Simulation summary

According to r2SCAN+rVV10, Cs2CuP (Cmcm) has a formation energy of -0.42 eV/atom.
At the DFT (r2SCAN) level, Ce3UN6 (R-3) shows a formation energy of -1.61 eV/atom.
At the r2SCAN+U level, strontium iron rhodium oxide (Sr₂FeRhO₆) (Fm3̄m) shows a formation energy of -2.11 eV/atom.
At the r2SCAN+U level, strontium tungsten oxide (SrW₂O₆) (C2/m) shows a formation energy of -2.47 eV/atom.
According to r2SCAN+U, Na3MgMn2O6 (P1) has a formation energy of -2.17 eV/atom.
According to DFT (r2SCAN), francium rubidium fluoride (Fr₄Rb₃F₈) (C2/m) has a formation energy of -2.58 eV/atom.
At the DFT (r2SCAN) level, the Sr-Ag-In compound Sr₂AgIn₆ (P3̄m1) shows a formation energy of -0.40 eV/atom.
According to r2SCAN+U, lanthanum nickel iron oxide (La₄NiFe₃O₁₂) (P1̄) has a formation energy of -2.75 eV/atom.